Simulation summary

The point defect $\mathrm{Pt_{Co}}$ in CoSi$_{2}$ [Fm-3m, No. 225] was studied in r²SCAN, where its relaxation volume in a 192-site supercell equals 9.4 Å3, its nearest defect atom–Si distance equals 2.45 Å and its Bader net charge of the platinum atom forming the defect equals -2.43 e.
Off-center Cl on Si's site in LuSi [Cmcm, No. 63] was studied in r²SCAN, where its relaxation volume in a 192-site supercell equals 8.4 Å3, its nearest defect atom–Lu distance equals 2.43 Å, its displacement of the Cl defect atom from its site center equals 0.77 Å and its Bader net charge of the chlorine atom forming the defect equals -0.99 e.
The $\mathrm{Mg_{Al}}$-$\mathrm{Vac_{N}}$ complex in AlN (lowest formation energy configuration for each q) was studied in r²SCAN (remark: not checked against measurements), where its Ω$_{rel}$ for q = +1 with E$_{F}$ at the valence-band maximum equals 6.8 Å3, its ΔV$_{rel}$ (q = +1, E$_{F}$ = E$_{C}$) equals 13.5 Å3, its dE_f/dε_∥ ((001) biaxial strain, tension positive, charge state +1, E$_{F}$ = E$_{VBM}$) equals -61 meV/%, its rate of change of the formation energy with uniaxial-stress tensile strain along [100], q = +1, Fermi energy at the valence band edge, lowest value over orientations equals -28 meV/% and its maximum strain derivative of the defect formation energy over orientations, uniaxial tension along [100], charge state +1, Fermi level at the VBM equals -19 meV/%.
The point defect $\mathrm{Nb_{Ti}}$ in C54 TiSi$_{2}$ [Fddd, No. 70] was studied in r²SCAN (remark: not checked against measurements), where its relaxation volume equals 1.8 Å3, its biaxial strain coefficient of the formation energy, (001) plane, tensile strain positive equals -31 meV/% and its ∂E$_{form}$/∂ε for [100] uniaxial loading with free lateral relaxation, tensile strain positive equals -17 meV/%.
B trapped at a vacancy of Os in OsAl [Pm-3m] (B next to 7 Os and 1 Al, one Al atom moved from its own site to a site of Os) was studied in r²SCAN (remark: rough, from a coarse k-mesh), where its relaxation volume equals -3.6 Å3.
Within DD-r2SCAN, Al on Hf's site next to a vacancy of O in monoclinic HfO2 [P21/c] (in its lowest form at each charge) (remark: not checked against measurements) is found to have a relaxation volume of the defect with charge 0 of -2.9 Å3.
Within HSE, interstitial H next to interstitial H in rhombohedral LaAlO3 [R-3c] (in its lowest form at each charge) (remark: rough, as the host's stress is far from linear; not checked against measurements) is found to have an Ω$_{rel}$ for q = +2 with E$_{F}$ at the valence-band maximum of 8.1 Å3, a ΔV$_{rel}$ (q = +2, E$_{F}$ = E$_{C}$) of 5.2 Å3, a dE_f/dε_∥ ((001) biaxial strain, tension positive, charge state +2, E$_{F}$ = E$_{VBM}$) of -161 meV/%, a rate of change of the formation energy with uniaxial-stress tensile strain along [100], q = +2, Fermi energy at the valence band edge, lowest value over orientations of -99 meV/% and a maximum strain derivative of the defect formation energy over orientations, uniaxial tension along [100], charge state +2, Fermi level at the VBM of 70 meV/%.
Within r²SCAN, the point defect $\mathrm{Ir_{Si}}$ in zinc-blende Si$_{0.5}$Ge$_{0.5}$ (alloy with ordered site occupancies, energetically preferred defect structure taken separately for each charge) (remark: not checked against measurements) is found to have a relaxation volume of the defect with charge 0 of -0.1 Å3, a minimum dE_f/dε over defect orientations for biaxial tensile strain in the (001) plane, charge state 0 of -37 meV/%, a max. slope of formation energy vs. (001) biaxial tensile strain across orientational variants of the defect, charge 0 of 19 meV/%, a strain sensitivity of the defect formation energy under [110] uniaxial tensile stress, signed minimum over orientations (q = 0) of -58 meV/% and a maximum ∂E$_{form}$/∂ε over orientations, uniaxial tension along [110] with lateral relaxation, charge state 0 of 23 meV/%.
The point defect $\mathrm{H_{i}}$ in ZnSe (in the lowest-lying minimum on its diffusion path) was studied in HSE (remark: not checked against measurements), where its Ω$_{rel}$ for q = +1 with E$_{F}$ at the valence-band maximum equals 16.0 Å3 and its ΔV$_{rel}$ (q = +1, E$_{F}$ = E$_{C}$) equals 27.5 Å3.
Off-center C on Al's site in Al$_{2}$Cu [I4/mcm, No. 140] was studied in r²SCAN, where its relaxation volume in a 192-site supercell equals -4.8 Å3, its nearest defect atom–Al distance equals 2.04 Å and its displacement of the C defect atom from its site center equals 1.37 Å.
Within r²SCAN, H trapped at a vacancy of Sc in Al3Sc [Pm-3m] (H next to 4 Al and 1 Sc) (remark: rough, from a coarse k-mesh) is found to have a relaxation volume of -4.8 Å3.
The $\mathrm{Vac_{O}}$-$\mathrm{Vac_{Zn}}$ complex in ZnGaInO$_{4}$ [P2/m, No. 10] (cations ordered, energetically most favourable configuration at each charge) was studied in HSEsol (remark: not checked against measurements), where its relaxation volume of the defect with charge 0 equals 0.0 Å3, its formation energy sensitivity to equibiaxial tensile strain in the (001) plane for the defect with charge 0, ∂E$_{form}$/∂ε equals -111 meV/% and its formation energy change per unit tensile strain under [100] uniaxial stress, defect charge 0 equals -72 meV/%.